Simulation summary

hexagonal Zr5GeSb3 (space group P63/mcm), r²SCAN geometry; LAK; product of bulk resistivity and electron mean free path for current along a, with constant mean free path 32.2 ×10⁻¹⁶ Ω m²; ρλ along the c axis at constant λ 18.1 ×10⁻¹⁶ Ω m²; ρλ (constant λ, from direction-averaged σ) 25.5 ×10⁻¹⁶ Ω m²
dissociation of adsorbed AlClF into adsorbed AlCl and F on the Al/Rh-terminated RhAl(110) surface; harmonic transition-state theory on optB88-vdW//rev-vdW-DF2 (remark: the same calculation in rev-vdW-DF2 missed its lab check on barriers); lg(k_fwd/s⁻¹) at 200 °C 4.5; lg(k_fwd/s⁻¹) at 300 °C 6.0; lg(k_fwd/s⁻¹) at 400 °C 7.0; base-10 logarithm of the per-site reverse rate constant in s⁻¹ at 300 °C and unit coverages 10.9
HfF4(100) slab, reaction Hf(acac)2* + F* + Sn(acac)2(g) → Hf(acac)3* + SnF(acac)(g) at a top Hf atom (originally bonded to 6 F), lateral cell area of 1.52 nm²; ωB97M-V//r2SCAN+rVV10 (remark: not checked against measurements; a state may be metastable); ligand-uptake reaction energy 0.18 eV
bcc-W(110)/B1-TiN(001)/bcc-W(110) trilayer with 6 atomic layers of TiN, bottom-to-top order, 15:12:15 commensurate interface supercell (surface cells per layer), max. strain 2.2%, layer-to-layer twist of close-packed rows 8°, then 8°; DFT (r2SCAN) (remark: an idealized interface); TiN/upper W interfacial interlayer spacing 2.09 Å; shortest N–W interatomic distance at the upper W/TiN interface 2.12 Å; shortest Ti–W interatomic distance at the upper W/TiN interface 2.65 Å
sinoite (Si2N2O), nearest-neighbor H_i–P_Si pair, charge +1, spin 1/2, about C1 symmetry, nucleus: H with 2 O at 2.40 to 2.44 Å and 2 N at 2.52 to 2.54 Å, part of the defect and with the most spin; PBEsol on HSE06 geometries (remark: this charge is never the stable one); isotropic component of the ¹H hyperfine tensor 1319 MHz; ¹H dipolar hyperfine coupling T (A∥ = a_iso + 2T) 0.76 MHz; N↑ − N↓ in the atom's Voronoi cell 0.825 electrons
clean Si(001)-(2×1) under −1.5% biaxial strain, reaction P (adatom) + Si (top layer) → P (top layer) + Si (adatom) (an adatom's exchange into the top layer), 2.29 nm² slab cell; HSE06-D3(BJ)//r2SCAN+rVV10 (remark: not checked against measurements; its electronic state is in doubt); energy barrier 1.05 eV; backward reaction barrier 0.86 eV
Si–N bond cleavage by HF together with H3O⁺ in the silicon nitride cluster model SiF3-NHSi(OH)3 in aqueous solution, associative reaction path, 1 M etchant as a preformed complex, 3 added explicit waters; ωB97M-V/C-PCM//B3LYP-D4 (remark: this method missed its lab check); Gibbs energy change ΔG for forming the prereaction complex from the separated reactants at 25 °C 30.4 kJ/mol; G(TS1) − G(separated reactants) for Si–F bond formation with H transfer at 25 °C 44.6 kJ/mol; Gibbs free energy of the first intermediate (adduct) relative to the separated reactants at 25 °C 37.6 kJ/mol; ΔG of TS2 vs. separated reactants (H transfer, 25 °C) 45.6 kJ/mol; Gibbs free energy of the second intermediate (adduct) relative to the separated reactants at 25 °C -16.0 kJ/mol; third transition-state free energy at 25 °C for silicon–oxygen bond formation with hydrogen transfer, referenced to infinitely separated reactants -0.8 kJ/mol
CH3O adlayer on the Hf/N-terminated HfN(100) surface, simulation cell of 1.03 nm² in the surface plane; RPBE//rev-vdW-DF2 (remark: not checked against measurements; the surface itself rearranges; lies above a mixture of thinner and denser layers in rev-vdW-DF2; the program warned about an electronic state); ΔE_f per adsorbate at θ = 10.7 nm⁻² (ref. CH4(g), H2O(g), H2(g)) 0.49 eV
Pt5SiSb (space group P4/mmm), r2SCAN structure; hybrid DFT (HSE06); ⟨v_F⟩ 5.86 ×10⁵ m/s
Co (0001), bare, reaction Ru(tmm)(CO)3 → Ru(tmm)(CO)2* + CO* (Ru(tmm)(CO)3 = tricarbonyl(trimethylenemethane)ruthenium) at a full inhibitor layer of acetylacetone (enol) (bound by Hacac → C5H7O2* + ½ H2; 2.7 per nm²), lateral cell area: 1.47 nm²; r2SCAN+rVV10 (remark: not checked against measurements; from a constrained structure, not a true saddle; the inhibitors move aside, over an unknown barrier); energy of the transition state with respect to the separated reactants 1.31 eV; surface reaction barrier starting from the adsorbed state 1.85 eV; change in transition-state energy due to the inhibitor (inhibited − uninhibited, most favorable site on each) 3.99 eV
the reaction CH3NHCH2* → CH3NHCH* + H* on Rh(111); optB88-vdW//rev-vdW-DF2 (remark: not checked against measurements); reaction energy relative to isolated adsorbed species, without coadsorbate interactions -0.04 eV
the gas-phase ion-pair formation e⁻ + As(SiH3)2 → As(SiH3)⁻ + SiH3⁺ + e⁻; PBE0-D3(BJ)//ωB97X-D3(BJ) (remark: not checked against measurements); thermochemical threshold at 0 K 9.33 eV
Fe + Hf system (two neutral atoms in free space), lowest state identified, atoms colliding head-on, vs. initial relative kinetic energy; scalar-relativistic Hartree-Fock (remark: not checked against measurements); distance of closest approach r_0 at E = 300 eV 0.837 Å; distance of closest approach r_0 at E = 1000 eV 0.633 Å; distance of closest approach r_0 at E = 3000 eV 0.4584 Å
amorphous In-Ga-Zn oxide (In:Ga:Zn = 1:4:1), Ga atom (bonded to 5 O at 1.91 to 2.12 Å), defect-free, quenched sample 2; r2SCAN with semicore states (remark: such values missed their lab check; a learned potential made the glass); ⁷¹Ga NMR quadrupolar coupling parameter C_Q 8.7 MHz
RuCp2 adsorbed on chlorinated rutile TiO2(110), with 2.6 terminal Cl and 2.6 bridging Cl per nm², undissociated, 0.87 molecules/nm²; r2SCAN+rVV10 (remark: the gap nearly closes, so it's sensitive to the cell and method); E_def,surf 0.10 eV; adsorbate preparation energy 0.08 eV; interaction energy between the distorted adsorbate and distorted surface -1.11 eV; E_c^nl contribution to E_ads -0.62 eV
Si0.5Ge0.5(100)-2×1 surface with one hydrogen atom bonded to each end of every dimer, full inhibitor layer of aniline (bound by aniline → C6H6N* + H*, opening a bond of the surface), 1.22 nm² supercell, coverage of 3.3 molecules/nm²; rev-vdW-DF2//r2SCAN+rVV10 (remark: r2SCAN+rVV10 missed its lab check on layers' densities and losses; this layer may not form); average energy change of the reaction per molecule -0.42 eV; ΔE for re-adding the most weakly bound molecule to the layer -0.28 eV